TiW2SiC4 (P3m1, #156), N substitutional on C (next to 4 W), 1 in 16
functional: PET-MAD-S 1.6 (machine-learned potential)
ΔE_sub: -0.87 eV

HfZr3C2N2 (Pmm2), Mo substituting for Zr (site 3 of 3), 1 in 12
functional: PBEsol
ΔE_sub: 2.41 eV

Ca2IrPd3Sn4 (P-4m2), In substituting for Sn (site 1 of 3), 1 in 16
functional: r2SCAN
ΔE_sub: -0.12 eV

NiFe3Ti4 (Pmmm, #47), Zr substitutional on Ti (next to 8 Fe), 1 in 16
functional: HSE06
ΔE_sub: 0.79 eV

stannite Cu2ZnSiTe4 (I-42m), Sc substituting for Zn, 1 in 5
functional: HSE06
remark: doubtful
ΔE_sub: -0.49 eV

VNb2TaN4 (P-6m2, #187), Cr substitutional on vanadium, 1 in 4
functional: MS-PBEl
remark: doubtful: it includes the strain energy of another functional's geometry
ΔE_sub: 1.94 eV

RhYMg (Pnma, #62), Ag substitutional on Mg, 1 in 8
functional: mBEEF
remark: doubtful: it includes the strain energy of another functional's geometry
ΔE_sub: 0.28 eV

Hg3Cd3S2Te4 (Pm, #6), Se substitutional on Te (site 2 of 4), 1 in 8
functional: PBEsol
ΔE_sub: -0.23 eV

SnSr4O6 (R-3c, #167), Sb substitutional on Sn, 1 in 4
functional: HSE06
remark: doubtful: the cell isn't fully relaxed
ΔE_sub: 2.19 eV

Ge7S3SeTe3 (P1, #1), Al substitutional on Ge (next to 1 S and 2 Se), 1 in 14
functional: PET-OMat-S (machine-learned potential)
remark: doubtful: it relaxed to a cell whose proportions differ from the given one's by over 8%
ΔE_sub: -0.64 eV

ThLi2Rb2O4 (C2/m, #12), S substitutional on O (4-fold site), 1 in 16
functional: LDA
remark: doubtful: it includes the strain energy of another functional's geometry
ΔE_sub: 2.53 eV

ZrTeS4, Sb substituting for Te in a sheet, 1 in 6
functional: r2SCAN
remark: doubtful
ΔE_sub: -0.67 eV

Ga5Sr6N (R-3c, #167), Fe substitutional on Ga (3-fold site), 1 in 10
functional: vdW-DF2
remark: doubtful: it includes the strain energy of another functional's geometry
ΔE_sub: 1.66 eV

TeO3 (R-3c), Y substituting for Te, 1 in 8
functional: HSE06
remark: doubtful: it includes the strain energy of another functional's geometry
ΔE_sub: 0.53 eV

Bi2Ca4Sb (I-42d, #122), In substitutional on Bi, 1 in 8
functional: PET-OMAD-S (machine-learned potential)
ΔE_sub: 1.19 eV

TiV5W2 (I4/mmm), Ta substituting for Ti, 1 in 4
functional: PBEsol
ΔE_sub: -0.04 eV

BeZnTe2 (Cm), In substituting for Zn (site 2 of 2), 1 in 8
functional: PBEsol
remark: doubtful: it relaxed to a cell whose proportions differ from the given one's by over 8%
ΔE_sub: 1.50 eV

rutile SnO2 (P42/mnm), As substituting for Sn, 1 in 8
functional: optB86b-vdW
remark: doubtful: it includes the strain energy of another functional's geometry
ΔE_sub: 2.68 eV

cation-ordered rock-salt NbLi3O4, Sc substitutional on Nb, 1 in 4
functional: PBEsol
ΔE_sub: 3.97 eV

In6PAs2Sb3 (P1, #1), Sn substitutional on In (site 5 of 6), 1 in 12
functional: SOGGA
remark: doubtful
ΔE_sub: 0.36 eV

Sb2Se2Te (R3m, #160), Ni substitutional on Sb (next to 3 Se and 3 Te), 1 in 14
functional: HSE06
remark: doubtful: it includes the strain energy of another functional's geometry
ΔE_sub: -0.04 eV

GeSi12C (R3m, #160), Ga substitutional on Ge, 1 in 4
functional: PBEsol
ΔE_sub: 0.46 eV

fergusonite NbLaO4, Se substitutional on Nb, 1 in 4
functional: vdW-DF2
remark: doubtful: it includes the strain energy of another functional's geometry
ΔE_sub: 9.34 eV

α-AgGaO2 (R-3m), Ru substituting for Ga, 1 in 7
functional: r2SCAN
ΔE_sub: 3.03 eV

CrMn4Se8 (R-3m, #166), Cd substitutional on Mn (site 1 of 2), 1 in 8
functional: LDA
remark: doubtful: it includes the strain energy of another functional's geometry
ΔE_sub: 2.87 eV

BaSrMg2Si2 (P4mm), P substituting for Si (site 2 of 2), 1 in 16
functional: r2SCAN
ΔE_sub: -1.31 eV

VTi7Si8 (Pmmm, #47), Mn substitutional on Ti (site 5 of 5), 1 in 14
functional: PET-OMat-S (machine-learned potential)
ΔE_sub: 0.80 eV

ZnMgS2 (Pna2_1, #33), O substitutional on S (site 2 of 2), 1 in 16
functional: r2SCAN
ΔE_sub: -1.17 eV

Ir3NbY2 (P6_3/mmc, #194), Ta substitutional on Nb, 1 in 6
functional: rVV10
remark: doubtful: it includes the strain energy of another functional's geometry
ΔE_sub: -0.17 eV

pyrite-type PdN2 (Pa-3), Al substituting for Pd, 1 in 16
functional: r2SCAN
remark: doubtful
ΔE_sub: -1.52 eV

AlSr2O3H (I4mm, #107), Cd substitutional on Al, 1 in 9
functional: HSE06
remark: doubtful: it includes the strain energy of another functional's geometry
ΔE_sub: 8.02 eV

Pt2W (Immm, #71), Ir substitutional on Pt, 1 in 18
functional: LDA
remark: doubtful: it includes the strain energy of another functional's geometry
ΔE_sub: 0.14 eV